Relaxed structures from a DFT study of a Si vacancy near the interface of SiO2 on 4H-SiC(1-100)

They can include metastable forms and reference structures, such as a clean host or a free molecule. Learned potentials proposed many of the starting structures, and made any amorphous part.

A periodic cell (C160H8O138Si223, charge -3, net moment 1 μB), relaxed in HSE06:
529
Lattice="12.3112 10.0772 0 -12.3112 10.0772 0 -0.1149 0.7693 25.09" pbc="T T T"
Si -4.683 5.179 0.21
Si 4.524 5.277 0.19
C -4.54 7.083 0.221
C 7.768 7.068 0.209
C -7.696 7.193 0.164
C 4.595 7.189 0.199
H -9.273 10.027 0.186
H 3.035 10.021 0.189
Si -4.683 15.24 0.199
Si 4.532 15.356 0.185
Si 1.478 5.29 0.329
C 1.487 7.18 0.258
Si 1.483 15.37 0.33
C 1.495 17.259 0.251
Si -1.562 5.147 0.37
C -1.566 7.04 0.387
Si -1.558 15.215 0.378
C -1.562 17.104 0.395
Si 3.026 2.782 1.125
C -3.157 4.541 1.142
Si -9.248 7.759 1.141
Si -6.141 7.772 1.072
Si 6.169 7.765 1.071
Si 6.101 12.765 1.149
Si 3.032 12.861 1.129
C -3.157 14.613 1.141
C -6.236 14.651 1.056
C 6.079 14.653 1.061
Si -0.016 2.645 1.174
Si -3.124 2.694 1.242
C -0.011 4.533 1.185
C 3.032 4.673 1.192
Si -3.092 7.758 1.223
Si -0.03 7.757 1.206
Si 3.05 7.757 1.158
Si 9.218 7.751 1.214
C -9.264 9.627 1.209
C -0.071 9.636 1.214
C 3.046 9.626 1.213
C 9.196 9.648 1.197
C -6.139 9.654 1.176
C -3.114 9.652 1.201
C 6.172 9.65 1.174
Si -0.009 12.722 1.176
Si -6.212 12.766 1.15
Si -3.122 12.77 1.244
C -0.003 14.606 1.187
C 3.04 14.753 1.191
Si -0.024 17.833 1.202
C -0.073 19.712 1.209
C 1.532 2.083 2.034
Si -7.716 10.278 2.035
Si 4.597 10.277 2.037
C -7.76 12.175 2.004
C 1.538 12.161 2.038
C 4.555 12.177 2.008
C -1.567 2.078 2.081
Si -10.809 10.268 2.056
Si -4.643 10.264 2.108
Si -1.582 10.261 2.116
Si 1.506 10.269 2.062
Si 7.669 10.263 2.106
Si 10.726 10.26 2.113
C -4.676 12.158 2.074
C -1.562 12.154 2.081
C 7.636 12.16 2.076
Si -6.197 5.213 2.886
Si -3.127 5.208 2.931
Si 6.114 5.212 2.88
C -6.156 7.112 2.861
C 3.05 7.132 2.928
C 6.155 7.111 2.854
Si -3.126 15.284 2.926
C -0.014 17.173 2.948
C 3.064 17.211 2.919
Si -0.026 5.196 2.961
Si 3.046 5.245 2.957
C -3.098 7.104 2.963
C -0.025 7.097 2.953
Si -0.02 15.273 2.96
Si 3.051 15.324 2.957
C -3.097 17.18 2.952
Si -1.568 2.699 3.846
Si 1.516 2.701 3.822
C -4.664 4.59 3.806
C -1.581 4.587 3.822
C 1.513 4.59 3.843
C 4.588 4.594 3.799
Si -7.702 7.747 3.792
Si -4.643 7.73 3.825
Si 1.513 7.742 3.835
Si 4.605 7.747 3.784
Si 7.67 7.73 3.814
C -10.809 9.631 3.827
C -7.712 9.635 3.808
C 1.509 9.631 3.833
C 4.601 9.637 3.809
Si -7.739 12.782 3.8
Si -4.656 12.778 3.834
Si -1.563 12.776 3.843
Si 1.522 12.779 3.826
Si 4.576 12.782 3.806
Si 7.655 12.778 3.839
C -4.664 14.664 3.796
C -1.577 14.662 3.814
C 1.52 14.668 3.843
C 4.59 14.673 3.808
Si -1.556 17.803 3.84
Si 1.524 17.819 3.828
Si -1.558 7.727 3.853
C -4.638 9.617 3.855
C -1.568 9.615 3.864
C 7.672 9.62 3.851
C 10.739 9.617 3.859
Si -0.031 0.18 4.735
C -0.028 2.077 4.709
Si -9.261 10.256 4.706
Si -6.185 10.258 4.715
Si -3.102 10.253 4.743
Si -0.022 10.256 4.735
Si 3.06 10.257 4.716
Si 6.129 10.259 4.72
Si 9.206 10.253 4.746
C -6.197 12.149 4.682
C -3.107 12.148 4.711
C -9.264 12.151 4.694
C -0.022 12.152 4.708
C 3.052 12.153 4.703
C 6.116 12.154 4.692
C 9.201 12.152 4.719
C 4.594 7.117 5.548
Si -4.65 5.219 5.594
Si -1.571 5.219 5.606
Si 1.509 5.221 5.621
Si 4.591 5.221 5.58
C -7.707 7.117 5.57
C -4.64 7.111 5.593
C -1.561 7.109 5.615
C 1.507 7.115 5.597
C 7.672 7.111 5.568
Si -4.649 15.297 5.582
Si -1.569 15.297 5.597
Si 1.51 15.298 5.621
Si 4.591 15.298 5.59
C -1.554 17.186 5.591
C 1.526 17.192 5.591
Si 6.131 7.735 6.449
C -6.188 14.657 6.444
Si -0.036 2.699 6.49
C -3.106 4.588 6.481
C -0.04 4.59 6.495
C 3.055 4.588 6.483
Si -6.176 7.738 6.477
Si -3.1 7.736 6.497
Si -0.024 7.734 6.511
Si 3.058 7.735 6.472
C -9.264 9.622 6.475
C -6.178 9.623 6.478
C -3.093 9.622 6.503
C -0.02 9.622 6.501
C 3.063 9.627 6.488
C 6.138 9.626 6.479
C 9.213 9.625 6.503
Si -9.266 12.777 6.47
Si -6.186 12.774 6.454
Si -3.098 12.777 6.488
Si -0.029 12.779 6.487
Si 3.051 12.774 6.483
Si 6.128 12.772 6.469
Si 9.209 12.773 6.501
C -3.104 14.661 6.463
C -0.037 14.665 6.488
C 3.057 14.666 6.493
C 6.122 14.662 6.462
Si -3.096 17.81 6.475
Si -0.019 17.813 6.49
Si 3.061 17.811 6.484
C -0.034 19.704 6.499
C 1.5 2.072 7.346
C -7.721 12.14 7.312
C -4.645 12.145 7.336
C 4.599 12.147 7.334
C -1.563 2.081 7.394
Si 4.613 10.247 7.388
Si -10.807 10.253 7.38
Si -7.724 10.252 7.354
Si -4.637 10.258 7.368
Si -1.552 10.26 7.396
Si 1.522 10.254 7.387
Si 7.675 10.252 7.39
Si 10.741 10.254 7.42
C 1.503 12.149 7.354
C 7.664 12.149 7.355
C -1.557 12.152 7.381
C -6.164 7.112 8.24
C 3.056 7.117 8.22
C 6.136 7.101 8.177
Si -6.187 15.292 8.219
Si 6.121 15.295 8.234
C -3.09 17.184 8.214
C -0.021 17.195 8.234
Si -3.099 5.221 8.265
Si -0.043 5.22 8.284
Si 3.068 5.226 8.278
C -3.097 7.116 8.266
C -0.033 7.113 8.286
Si -3.098 15.298 8.252
Si -0.056 15.308 8.28
Si 3.052 15.294 8.286
C 3.068 17.187 8.26
Si 1.49 2.692 9.119
C -4.656 4.587 9.086
C 1.497 4.583 9.136
C 4.616 4.566 9.135
Si -7.692 7.73 9.14
Si 4.634 7.701 9.137
Si 7.669 7.721 9.084
Si -4.633 7.751 9.145
C -10.813 9.619 9.147
C -7.716 9.611 9.116
C -4.627 9.633 9.134
C 7.688 9.614 9.149
Si -7.715 12.774 9.068
Si -4.645 12.78 9.107
Si 1.494 12.77 9.129
Si 4.609 12.766 9.096
Si 7.666 12.767 9.135
C -4.653 14.648 9.063
C 1.488 14.658 9.141
Si 1.506 17.805 9.149
Si -1.564 2.697 9.193
C -1.581 4.599 9.203
Si -1.572 7.747 9.182
Si 1.535 7.728 9.154
C -1.545 9.634 9.17
C 1.522 9.62 9.158
C 4.639 9.604 9.155
C 10.738 9.63 9.19
Si -1.555 12.788 9.173
C -1.586 14.657 9.18
C 4.611 14.664 9.162
Si -1.577 17.798 9.185
C -9.257 12.112 9.895
C -6.197 12.141 9.944
C 3.062 12.109 9.903
Si -9.262 10.216 10.01
Si 3.095 10.205 10.021
Si -6.182 10.267 9.984
Si -3.088 10.279 10.037
C 6.123 12.135 9.986
C 9.188 12.145 10.029
C -3.111 12.155 10.005
C -0.007 2.088 10.083
Si 6.183 10.225 10.086
Si 9.195 10.228 10.121
Si -0.004 10.263 10.081
C -0.009 12.165 10.094
Si -0.035 20.329 10.086
Si -4.668 5.25 10.822
C 4.578 7.038 10.787
C 7.628 7.035 10.753
Si -4.668 15.298 10.813
C -1.481 17.159 10.845
Si 1.498 5.236 10.909
Si 4.658 5.248 10.944
C -7.641 7.122 10.921
C -4.628 7.147 10.923
C 1.522 7.123 10.931
Si 1.469 15.314 10.916
C 1.543 17.197 10.92
Si -1.584 5.268 11.005
C -1.596 7.16 10.984
Si 4.64 15.308 10.97
Si -1.596 15.377 10.986
Si -9.282 12.766 11.595
Si 3.055 12.753 11.601
C 3.038 4.564 11.723
Si 3.197 7.662 11.729
C -6.17 9.688 11.748
Si -6.24 12.763 11.7
Si 6.074 12.777 11.733
C 3.037 14.647 11.726
C -3.19 4.613 11.752
Si -6.134 7.82 11.812
Si -0.014 7.753 11.799
C 3.128 9.545 11.795
C -9.249 9.563 11.794
C -3.085 9.703 11.823
Si -3.096 12.782 11.778
Si 9.211 12.813 11.783
C -6.104 14.617 11.831
C -3.184 14.653 11.762
C 6.196 14.665 11.84
Si -0.089 17.813 11.755
Si 3.104 17.767 11.768
Si -0.017 2.741 11.898
C -0.041 4.646 11.907
Si -3.132 7.829 11.861
C 0.004 9.619 11.876
C 6.334 9.707 11.9
C 9.087 9.703 11.941
Si -0.003 12.829 11.912
C -0.05 14.706 11.92
C -0.041 19.686 11.859
Si 7.678 8.27 12.028
C 1.607 2.031 12.638
C -1.591 2.094 12.629
Si -7.73 10.279 12.636
C 1.628 12.11 12.632
C 4.539 12.124 12.585
C -7.795 12.162 12.566
C -4.698 12.215 12.622
Si -10.784 10.197 12.696
Si 1.613 10.205 12.67
Si 4.686 10.186 12.663
Si -4.659 10.355 12.656
C -1.569 12.16 12.693
C 7.615 12.361 12.702
Si -1.534 10.296 12.766
Si 10.737 10.274 12.792
Si 7.713 10.56 12.861
O -3.622 5.036 13.091
O -3.604 15.097 13.101
O 3.317 6.913 13.21
O 3.295 16.98 13.217
O -0.09 7.091 13.301
O -0.044 17.169 13.265
Si 2.998 5.332 13.411
O -5.915 7.53 13.442
Si 2.98 15.393 13.428
O -3.333 7.6 13.498
O 7.656 7.645 13.544
Si -5.138 14.58 13.473
Si 7.144 14.651 13.496
Si 0.085 5.495 13.597
Si 0.074 15.591 13.594
H -1.632 2.426 13.675
H -1.636 12.554 13.716
O -4.956 12.963 13.846
O 2.123 2.519 13.913
O 2.133 12.584 13.916
O 7.314 13.076 13.922
H -7.675 9.826 14.04
H 4.65 9.784 14.086
Si 3.773 12.833 14.096
Si -8.551 12.86 14.086
O 1.571 5.256 14.164
O -10.61 9.676 14.218
O 1.737 9.726 14.217
O -4.7 9.752 14.174
O 1.558 15.299 14.174
O 3.996 4.401 14.302
Si -4.649 8.129 14.316
O -1.488 9.832 14.343
O 4.006 14.461 14.296
O 7.864 10.042 14.409
O 11.021 10.219 14.383
O -0.915 5.069 14.794
O -5.666 5.263 14.84
Si 8.314 8.484 14.776
O -5.704 15.238 14.807
O -0.919 15.2 14.816
O -2.424 18.308 14.896
O -8.099 12.184 15.458
O 4.177 12.164 15.486
Si 1.77 9.042 15.669
Si 1.584 19.046 15.668
O 2.788 7.778 15.778
O 2.657 17.798 15.771
Si -1.358 19.372 15.805
O -4.639 7.863 15.915
Si -1.119 9.467 15.874
O 0.082 18.512 15.906
O 0.242 8.589 15.985
O 7.652 8.121 16.219
Si -6.197 15.288 16.335
Si 6.071 15.317 16.344
O -1.287 3.057 16.441
Si -0.995 4.634 16.351
O -7.303 6.459 16.424
O 5.081 6.459 16.438
Si -0.994 14.86 16.386
O -1.341 13.277 16.508
O -2.339 8.739 16.616
O 11.622 10.625 16.697
O -0.817 10.789 16.733
Si -8.414 7.559 16.796
Si 4.013 7.581 16.833
O -10.146 10.061 16.756
O 2.288 10.148 16.751
Si -8.121 12.959 16.875
Si 4.189 12.964 16.888
O -6.831 13.915 16.94
O 5.471 13.918 16.893
O -7.772 9.06 17.025
O 2.942 3.894 17.056
O 0.413 4.923 17.144
O -2.235 5.399 17.05
O 4.631 9.087 17.081
O 2.946 13.979 17.087
O -2.182 15.64 17.143
Si -3.788 8.382 17.225
O 9.944 9.04 17.156
O 0.441 15.073 17.158
O -4.872 15.433 17.205
O -4.954 5.351 17.275
Si -0.583 1.933 17.389
Si -0.635 12.181 17.452
Si 8.496 8.508 17.563
O 0.949 2.419 17.682
Si -8.809 10.179 17.659
Si 3.605 10.21 17.704
O 0.914 12.563 17.693
Si 1.518 3.919 17.804
Si 1.524 14.058 17.823
O -8.199 11.675 17.874
O 4.18 11.713 17.926
Si -3.544 5.549 17.981
O -4.526 9.652 17.973
Si -3.537 15.687 18.032
O 3.326 7.164 18.25
O 3.252 17.212 18.231
O -3.601 7.163 18.312
O 7.595 9.685 18.289
O -3.679 17.24 18.532
O -1.232 2.086 18.881
O -1.273 12.218 18.93
O -3.476 14.456 19.123
O -3.49 4.407 19.15
O -9.124 9.643 19.165
O 3.213 9.667 19.184
O 1.833 4.345 19.339
O 1.815 14.436 19.37
Si -8.98 8.073 19.542
Si -4.298 10.228 19.502
Si 3.369 8.098 19.569
O -2.729 9.818 19.654
Si 7.936 10.304 19.746
O 9.516 9.936 19.808
O -4.434 11.885 19.782
O 7.792 11.959 19.953
O -7.507 7.828 20.157
O 4.83 7.884 20.213
Si -3.772 13.358 20.296
Si 8.551 13.397 20.349
O -0.603 8.216 20.372
O -0.616 18.309 20.364
Si -1.009 2.19 20.469
O 2.1 7.702 20.466
O -5.305 9.351 20.48
Si -1.039 12.282 20.524
O 2.085 17.758 20.471
Si 1.227 4.37 20.831
Si -1.636 9.42 20.768
O 6.992 9.416 20.778
Si -1.63 19.522 20.799
Si 1.204 14.462 20.86
O -2.37 2.863 21.034
O 0.207 3.13 20.967
O 0.437 5.786 21.015
O 0.182 13.217 21.006
O 0.405 15.869 21.037
Si 0.638 7.392 21.062
Si -6.213 8.109 21.071
O -0.787 10.773 21.067
O 11.559 10.781 21.083
O -2.418 12.915 21.074
Si 0.614 17.48 21.06
Si 6.099 8.1 21.182
O -5.381 6.723 21.254
O 6.922 6.701 21.277
O -4.542 14.28 21.43
O 7.81 14.322 21.484
O 2.434 4.177 21.937
O 2.423 14.252 21.946
O -2.617 9.016 21.979
O 9.74 8.977 22.014
Si -4.511 5.709 22.186
Si -4.516 15.737 22.173
O -3.07 6.476 22.369
O -3.071 16.504 22.361
O -6.823 8.373 22.538
O 0.639 7.899 22.585
O 5.452 8.24 22.646
O 0.631 17.992 22.581
Si -2.926 7.93 23.097
O -9.373 8.983 23.143
Si -2.915 17.956 23.097
O 2.927 8.993 23.163
Si 2.733 4.521 23.491
Si 2.736 14.599 23.498
Si -7.836 8.941 23.634
O -5.003 5.517 23.729
Si 1.398 8.794 23.673
Si 4.454 8.922 23.678
O -11.543 10.307 23.71
O 0.752 10.301 23.705
O -4.989 15.543 23.724
Si 1.407 18.875 23.664
O 4.082 5.43 23.766
O -7.344 10.504 23.762
O 4.982 10.478 23.751
O 4.088 15.504 23.762
O 1.449 5.428 23.916
O 8.021 8.232 23.93
O -4.299 8.259 23.942
O 10.494 10.944 23.921
O -4.662 10.98 23.885
O -1.82 10.951 23.921
O 7.652 10.975 23.884
O 1.454 15.507 23.919
H -1.627 5.511 24.046
O -1.651 8.134 24.076
H -1.622 15.575 24.055
O -1.644 18.166 24.082
Si -0.329 1.036 24.588
O 2.852 3.273 24.563
Si -0.332 11.113 24.592
Si -6.136 11.197 24.579
Si 6.177 11.188 24.575
Si -3.242 11.285 24.631
Si 9.072 11.281 24.628
O 2.856 13.35 24.568
O -0.096 2.653 24.784
O -0.09 12.728 24.785
O -6.348 12.803 24.76
O 5.961 12.796 24.76
O -3.229 12.905 24.831
O 9.081 12.902 24.831
